Formula  System  Functional  Remark  E_B, positive when bound, relative to interstitial F 5.0 Å deep in amorphous InGaZnO4, E_F = E_VBM of amorphous InGaZnO4 [eV]  Binding energy (positive if bound) relative to interstitial F 5.0 Å into the amorphous InGaZnO4, Fermi level at mid-gap of amorphous InGaZnO4 [eV]  E_b (positive if bound) vs. interstitial F 5.0 Å into amorphous InGaZnO4, E_F at the conduction band minimum of amorphous InGaZnO4 [eV]
W on Ga's site with added F near the interface of amorphous HfO2 on amorphous InGaZnO4  1.4 Å into the amorphous InGaZnO4 from interface 1  r²SCAN  one site in one model; includes a wider rearrangement of the stack; not checked against measurements  -0.01  -0.01  -0.01